Simulation summary

[r2SCAN meta-GGA] Mg4TiPd5 (Cmmm): V/N = 16 A^3/atom